{"formula": "wurtzite gallium mononitride", "case": "+2.4% (0001) biaxial strain", "xc": "SevenNet-0 (machine-learned potential)", "wavenumber of the lowest-lying optical phonon at the Brillouin zone centre (negative if imaginary) [cm-1]": 137.3}
{"formula": "CdI2-type anhydrous magnesium chloride", "measured": "MgCl2 (chloromagnesite): refractive index = 1.675 (at 589 nm, single tabulated index)", "xc": "PBE+D4", "wavenumber of the lowest-lying optical phonon at the Brillouin zone centre (negative if imaginary) [cm-1]": 156.0, "orientationally averaged electronic relative permittivity εr,∞": 2.849, "directionally averaged long-wavelength refractive index": 1.688, "ne − no": -0.081}
{"formula": "BaCuHfO4", "sg": "I4mm", "xc": "PET-OMat-S (machine-learned potential)", "wavenumber of the lowest-lying optical phonon at the Brillouin zone centre (negative if imaginary) [cm-1]": -67.59}
{"formula": "antifluorite magnesium methanide", "xc": "AM05", "wavenumber of the lowest-lying optical phonon at the Brillouin zone centre (negative if imaginary) [cm-1]": 375.5}
{"formula": "ordered Al₀.₅Ga₀.₅N", "sg": "No. 156", "xc": "MACE-MPA-0 (machine-learned potential)", "wavenumber of the lowest-lying optical phonon at the Brillouin zone centre (negative if imaginary) [cm-1]": 173.3}
{"formula": "tau-AlMn", "sg": "P4/mmm", "xc": "PBEsol", "wavenumber of the lowest-lying optical phonon at the Brillouin zone centre (negative if imaginary) [cm-1]": 287.6}
{"formula": "ZrPtS₂Se₂", "sg": "No. 6", "xc": "PBE+D3(BJ)", "wavenumber of the lowest-lying optical phonon at the Brillouin zone centre (negative if imaginary) [cm-1]": 89.91}
{"formula": "MgO2", "sg": "Pa-3", "xc": "LDA", "wavenumber of the lowest-lying optical phonon at the Brillouin zone centre (negative if imaginary) [cm-1]": 219.6, "orientationally averaged electronic relative permittivity εr,∞": 3.012, "directionally averaged long-wavelength refractive index": 1.736, "ne − no": 0.000}